First-principles data

At the r2SCAN meta-GGA level, Sc3BO6 [Cmc21, No. 36] shows a shear modulus of 85 GPa and a Young's modulus of 220 GPa.
At the r²SCAN+U level, Li3Al2CrO6 [C2/m, No. 12] shows a bulk modulus of 151 GPa.
At the r²SCAN+rVV10 level, Ga4SiSb2Te [I-42m, No. 121] shows a volume of 27.0 Å³/atom.
At the r²SCAN+rVV10 level, Sr2Sn [Pnma, No. 62] shows a lattice thermal conductivity along a at 300 K by the Boltzmann equation in r2SCAN of 1.13 W/(m K), a lattice thermal conductivity along b at 300 K by the Boltzmann equation in r2SCAN of 1.21 W/(m K), a lattice thermal conductivity along c at 300 K by the Boltzmann equation in r2SCAN of 1.18 W/(m K), a free path beyond which half of the heat is carried at 300 K by the Boltzmann equation in r2SCAN of 12.0 nm, a mean lattice thermal conductivity with one isotope of each element at 300 K by the Boltzmann equation in r2SCAN of 1.18 W/(m K) and a share of the heat-carrying phonons' scattering that is by four-phonon collisions at 300 K by the Boltzmann equation in r2SCAN of 8.2 %.